Computed values

Crystal & Space group & System & Functional & Remark & Maximum S²σ/τ at 300 K [×10¹⁰ W/(m K² s)] & Maximum S²σ/τ at 600 K [×10¹⁰ W/(m K² s)] \\
\hline
Bi10Mo3O24 & C2 & holes & HSE06 with spin–orbit coupling & The holes are so heavy that they may hop rather than move in bands, which the calculation assumes & 5.5 & 7.1 \\